Simulation summary

We ran r2SCAN+rVV10 on Sn(100) on Y2C(0001), fit 2 and found that its work of separation is 2.48 J/m², its shortest distance across is 3.12 Å and its contact potential is 0.0587 eV.

We ran r2SCAN+rVV10 on ZnSiN2(100) on ZnGeN2(100) and found that its work of separation is 4.22 J/m², its shortest distance across is 1.75 Å and its interface dipole is -0.0953 eV.

When Pt(111) on Ta2Ni(110) is calculated with r2SCAN+rVV10, the work of separation is 6.32 J/m², the shortest distance across is 2.58 Å and the contact potential is 1.80 eV.

We ran r2SCAN+rVV10 on NiAl(110) on RuAl(110), fit 2 and found that its work of separation is 4.34 J/m², its shortest distance across is 2.51 Å and its contact potential is 0.0985 eV.

When Mg(0001) on ZnGeP2(100), fit 3 is calculated with r2SCAN+rVV10 (remark: this method failed a lab check: work of separation), the work of separation is 1.15 J/m².

When PdAs2(110) on LaPb3(110) is calculated with r2SCAN+rVV10, the work of separation is 1.73 J/m², the shortest distance across is 2.79 Å and the contact potential is 1.53 eV.

When Pm-3m ScPt(111) on Pmmn CuTe(001) is calculated with r2SCAN+rVV10, the work of separation is 1.77 J/m², the shortest distance across is 2.61 Å and the contact potential is -1.95 eV.

When I4/mcm CuAl2(101) on Pm-3n V3Sb(100) is calculated with r2SCAN+rVV10, the work of separation is 3.52 J/m², the shortest distance across is 2.54 Å and the contact potential is 1.09 eV.